r²SCAN+rVV10 gives the (010) facet of C2N2Ti5V3 (space group Cm, No. 8) (6.8 Å slab) (remark: doubtful: differences from other cells or methods may come from unequal k-meshes, smearings or other settings) a largest spin moment on one atom of 1.064 μB. LDA+U predicts that FeTi2O5 (space group Cmcm) has a largest spin moment on one atom of 3.695 μB. AM05 predicts that a neutral F vacancy (site 1 of 2) in LiH2AsOF6 (space group Imma) (44-atom cell) (remark: doubtful: differences from other cells or methods may come from unequal k-meshes, smearings or other settings) has a largest spin moment on one atom of 0.418 μB. LDA (VWN) predicts that a (0001)-oriented film of Gd2O3 (gadolinia) (roughly 12 angstroms thick) has a largest spin moment on one atom of 6.876 μB.